AgZnInSe3 (space group Cm, No. 8) by HSE → calculated energy band gap 0.91 eV